Simulation summary

Task: estimate the PBEsol+DMFT result for Mn substituting for Sb (site 3 of 3) in hexagonal Sb2Te (P-3m1) (1 in 24).
Answer: largest lasting moment of a d shell in the paramagnet 3.959 μB and largest instantaneous moment of a d shell 4.039 μB

Q: What does PBEsol+DMFT give for YTi2Co3 (P4/mmm)?
A: The largest lasting moment of a d shell in the paramagnet is 0.252 μB and the largest instantaneous moment of a d shell is 1.613 μB.

Q: What does PBEsol+DMFT give for Mn$_3$FeAl$_2$B$_4$ (Cm, monoclinic)?
A: The largest lasting moment of a d shell in the paramagnet is 0.773 μB, the largest instantaneous moment of a d shell is 1.967 μB and the mass enhancement of the quasiparticles is 1.944.

Q: What does PBEsol+DMFT give for Ru substituting for Fe in MnFe2Si (Fm-3m) (1 in 16)?
A: The largest lasting moment of a d shell in the paramagnet is 2.693 μB and the largest instantaneous moment of a d shell is 3.033 μB.

Task: estimate the PBEsol+DMFT result for a neutral Se monovacancy (next to 1 Fe and 2 V) in V$_3$FeGaSe$_8$ (R3m, rhombohedral) (supercell size: 26 atoms) (remark: doubtful: the cells may differ in a second way, such as a distortion that only some of them made, so their differences needn't come from the stated change).
Answer: largest lasting moment of a d shell in the paramagnet 2.459 μB and largest instantaneous moment of a d shell 2.768 μB

Task: estimate the PBEsol+DMFT result for Bi$_4$Fe$_8$SO$_{17}$ (Pm, monoclinic) (remark: not the ground state).
Answer: largest lasting moment of a d shell in the paramagnet 4.726 μB and largest instantaneous moment of a d shell 4.751 μB

Task: estimate the PBEsol+DMFT result for a (001)-oriented surface of Y$_2$FeC$_2$ (C2/m, monoclinic) (11.3 Å thick film).
Answer: largest lasting moment of a d shell in the paramagnet 0.721 μB, largest instantaneous moment of a d shell 1.859 μB and mass enhancement of the quasiparticles 1.571

Task: estimate the PBEsol+DMFT result for Rh2NiGe (Fm-3m).
Answer: largest lasting moment of a d shell in the paramagnet 0.607 μB and largest instantaneous moment of a d shell 1.188 μB